Q: What does r²SCAN+rVV10 give for AgCuSF6 (space group P1, #1)?
A: The energy of formation is -1.56 eV per atom.

Q: What does r²SCAN+rVV10 give for NaInS2 (space group I-42d)?
A: The calculated band gap is 2.45 eV.
As measured, NaInS2 (R-3m) has a band gap of 2.3 eV.

Q: What does r2SCAN meta-GGA give for ZrMo2O6 (space group P42/mnm, #136)?
A: The energy of formation is -2.53 eV per atom.

Q: What does r2SCAN meta-GGA give for Sc2TiSi (space group P42/n, #86)?
A: The energy of formation is -0.42 eV per atom.

Q: What does r²SCAN+U give for AlCrO3 (space group R-3)?
A: The density is 4.63 g/cm³ and the energy above competing phases is 12 meV/atom.

Task: estimate the r²SCAN+U result for Ni3NbO6 (space group P-1, #2).
Answer: calculated band gap 0.79 eV

Task: estimate the r²SCAN+rVV10 result for InGaSbAs (10-10) (space group P3m1, #156).
Answer: surface energy 0.43 J/m²

Q: What does r²SCAN+U give for MgTi3O4 (space group Pm-3m)?
A: The net moment is 0.00 μB per atom.